Computed values

hydroxylated (0001) slab of wurtzite ZnO (bridging OH: 5.6 nm⁻²), surface Zn atom (bonded to 3 O, and to N of the adsorbate; 1.2 Å below the adsorbate-free surface's top heavy atom; one of 2 alike) beside the adsorbed product of the step O-H* + Sn(tBu)(NMe2)3 → O-Sn(tBu)(NMe2)2* + HNMe2, surface coverage 0.92 nm⁻² by HSE06 ΔSCF on r2SCAN+rVV10 geometries (remark: its lab check passed, but had no case like this; the slab has an unscreened polarization field; the slab's own field lowers the top's lines by roughly 0.2 eV against the substrate's; its calibration, in a metal, may not carry over; the product may have lower forms) => EB(Zn 2p3/2) (adsorbate-free surface E_vac = 0, calibrated to one experimental line) 1024.16 eV